DFT results

La1 Na1 Nb2 O6 (P4/mmm, tetragonal) was studied in MACE-MPA-0 (machine-learned potential), where its volume equals 13.3 Å³/atom. Ir1 Ru7 W2 (P3m1, trigonal) was studied in HSE, where its volume equals 13.8 Å³/atom. Within Stillinger-Weber (force field), ordered ZnSe₀.₂₅Te₀.₅S₀.₂₅ (Cm, monoclinic) (uniaxial [001] strain of +0.8%) is found to have a volume of 25.0 Å³/atom. Within r²SCAN, La2NP (P4/nmm) (at 2 GPa) is found to have a volume of 23.6 Å³/atom. Al1 Nb4 (Fmmm, orthorhombic) was studied in r²SCAN, where its volume equals 17.5 Å³/atom. Co1 Ni3 (P6₃/mmc, hexagonal) ((0001) in-plane biaxial strain of -1.2%) was studied in EAM (force field), where its volume equals 10.8 Å³/atom. Within MS0, Cu2 Sb1 Y1 (P6₃/mmc, hexagonal) is found to have a volume of 18.3 Å³/atom. Al1 Co1 Pt1 Ti1 (F4̄3m, cubic) was studied in r2SCAN+rVV10, where its volume equals 13.9 Å³/atom. Within PET-OMAD-S (machine-learned potential), Al1 Hf1 Ti6 (P6̄m2, hexagonal) is found to have a volume of 17.1 Å³/atom. VCrFe (P4/nmm) was studied in TM (remark: doubtful), where its volume equals 11.7 Å³/atom. Cd5 Mg2 S6 Se1 (R3m, rhombohedral) was studied in PET-OMat-S+D3(BJ) (machine-learned potential), where its volume equals 24.8 Å³/atom. Ba3 Ge3 Pb2 Sb1 Sr3 (C2, monoclinic) was studied in r²SCAN, where its volume equals 34.9 Å³/atom.